Simulation summary

otherwise H-terminated Si(110), reaction GeH3CH3(g) → GeH2CH3* + H* (dissociative adsorption) at two bonded surface atoms (bare Si and bare Si), 1.25 nm² surface cell by transition-state theory on HSE06-D3(BJ)//r²SCAN+rVV10 with a CCSD(T) cluster correction (remark: r2SCAN+rVV10 missed its lab check on barriers) => log10 of the rate constant in s⁻¹ from the adsorbed state at 800 °C 10.1, log10 of the rate constant in s⁻¹ from the adsorbed state at 1000 °C 10.5
clean Si(001)-2x1, reaction AsH3(g) → AsH2* + H* (dissociative adsorption) at the two atoms of one dimer (bare Ge and bare Ge), 2.36 nm² surface cell by transition-state theory on r²SCAN+rVV10 (remark: this method missed its lab check on barriers; the adsorbed state is at another site) => log10 of the rate constant in s⁻¹ from the adsorbed state at 400 °C 7.1, log10 of the rate constant in s⁻¹ from the adsorbed state at 600 °C 8.3, log10 of the rate constant in s⁻¹ from the adsorbed state at 800 °C 9.1, log10 of the rate constant in s⁻¹ from the adsorbed state at 1000 °C 9.7
low-cristobalite SiO2(101) carrying 4.9 single silanol (≡Si–OH) sites per nm², etch step (*O)3ZrF + HF(g) → (*O)2ZrF2···*OH (HF adding across the Zr-O back bond; Zr in place of the reacting Si atom), 1.63 nm² surface cell by transition-state theory on RPBE//r²SCAN+rVV10 (remark: r2SCAN+rVV10 missed its lab check on barriers; a lower adsorbed state, with the proton already passed, may exist; a lower path may exist) => log10 of the rate constant in s⁻¹ for reaction from the adsorbed state at 25 °C 7.9, log10 of the rate constant in s⁻¹ for reaction from the adsorbed state at 250 °C 10.1, log10 of the rate constant in s⁻¹ for reaction from the adsorbed state at 600 °C 11.3